r²SCAN predicts that Ga6Ce (P4/nbm, tetragonal) has a theoretical band gap of 0.0 eV.
GGA-PBE predicts that Mn2BiLaO6 (Imm2, orthorhombic) has a volume of 12 Å³ per atom.
r2SCAN+rVV10 predicts that ordered LuI1.25Cl1.75 (C2, monoclinic) has a theoretical band gap of 3.6 eV.
r2SCAN+rVV10 predicts that CaMgSi2O8H4 (P1, triclinic) has a theoretical band gap of 5.7 eV.
r²SCAN predicts that Heusler Ni2HfAl (Fm-3m) has a density of 9.72 g/cm³, a cohesive energy of 5.45 eV/atom and a states at Fermi level of 0.67 per eV per atom.
r²SCAN gives AlNaP2 (I-4m2, tetragonal) a density of 2.40 g/cm³, an energy above competing phases of 276 meV/atom, a cohesive energy of 3.21 eV/atom and a states at Fermi level of 0.12 per eV per atom.
r²SCAN predicts that Rh3LuB (Pm-3m, cubic) has a largest atomic moment of 0.15 μB, a magnetisation of 0.07 T, a size of the spin polarisation at Fermi level of 7 % and a lead of parallel spins over the best other order of 2 meV per magnetic atom.
GGA-PBE gives Fe6ScGe4As2 (P6/mmm, hexagonal) a net moment of 0.0 μB per atom.
GGA-PBE predicts that ordered Cs0.5Rb0.5Au (I41/amd, tetragonal) has a net moment of 0.0 μB per atom.
r2SCAN+rVV10 gives Cr2O7I (P1, triclinic) an energy of formation of -1.4 eV per atom.
r²SCAN gives Ag2CuCs3P2 (C2/m, monoclinic) an energy of formation of -0.4 eV per atom.
r2SCAN+U predicts that Na3Ni3PtO8 (C2/m) (remark: the magnetic order is undecided) has a net moment of 0.1 μB per atom.
r2SCAN+U gives RuFe3Li2O8 (P4332, cubic) a density of 4.55 g/cm³ and an energy above competing phases of 33 meV/atom.
r2SCAN+U+rVV10 predicts that WHBr2 (Cmcm, orthorhombic) has a density of 6.09 g/cm³.
HSE predicts that Mg2In2Se5 (C2) has a theoretical band gap of 2.3 eV.
diffusion Monte Carlo on cohesion (with LDA's fixed nodes) predicts that BeBr2 (Ibam) has a cohesive energy by diffusion Monte Carlo of 3.30 eV per atom. As measured, it has a cohesive energy of 220.1 kcal/mol.